We ran r2SCAN+D3(BJ) on K2RuO2Cl4 (space group I4/mmm) (remark: doubtful) and found that its orientationally averaged effective hole mass (harmonic average) is 2.693 m_0.
When YMoN3 (space group Ama2) (+1.5% biaxial strain in the (010) plane) is calculated with DFT-r2SCAN, the lattice parameter a is 3.797 Å, the unit cell dimension b is 14.25 Å, the unit cell dimension c is 5.487 Å, the calculated density is 5.076 g/cm^3, the mean nearest-neighbor separation is 1.949 Å and the shortest N–neighbor distance in the first coordination shell is 1.780 Å.